First-principles data

triclinic Al2GaN2As (P1); TM; DOS near E_F (about ±0.4 eV) 0.057 states/eV per atom
Ti2IrRh9 (P4/mmm), neutral Ti-on-Ir antisite, 48-atom cell; PBEsol; DOS near E_F (about ±0.4 eV) 0.848 states/eV per atom
tetragonal Al2Pt9Mg (P4/mmm), Si substitutional on Al, 1 out of 8; PBEsol; DOS near E_F (about ±0.4 eV) 0.622 states/eV per atom
tetragonal Fe4CaSr3O12 (P4/mmm), Ru substitutional on Fe, 1 out of 8; PBEsol (remark: doubtful); DOS near E_F (about ±0.4 eV) 0.343 states/eV per atom; near-E_F spin polarization -7.71 %; total spin moment m_s of the cell 21.87 Bohr magnetons; largest local magnetic moment (spin contribution) 2.824 Bohr magnetons
tetragonal AlSc2Y (P4/mmm), neutral Sc antisite on the Al site, periodic cell with 32 atoms; HSE06; DOS near E_F (about ±0.4 eV) 0.983 states/eV per atom
Hf3TaFe4 (P4/mmm), neutral Hf vacancy (site 2 of 2), 32-atom cell; TM (remark: doubtful); DOS near E_F (about ±0.4 eV) 0.566 states/eV per atom; largest local magnetic moment (spin contribution) 0.741 Bohr magnetons
Hf3Si2 (P4/mbm), Ni substituting for Si, 1 in 12; HSE06; DOS near E_F (about ±0.4 eV) 0.543 states/eV per atom
tetragonal Sr4Ba5 (I4/mmm); HSE06; DOS near E_F (about ±0.4 eV) 1.240 states/eV per atom